First-principles data

With PBEsol on HSE06 geometries, we obtain for the N–Fe complex ($\mathrm{N_{i}}$–$\mathrm{Fe_{Ga}}$) in wurtzite GaN (P6$_{3}$mc) (charge -1, spin 3/2, about Cs symmetry, nucleus: Ga with 4 N at 1.92 to 1.96 Å, 3.06 Å from the atom with the most spin, mean of 2 alike) a C$_{Q}$(⁶⁹Ga) of -10.5 MHz and a spin density integrated over the atom's Voronoi cell of 0.008 electrons.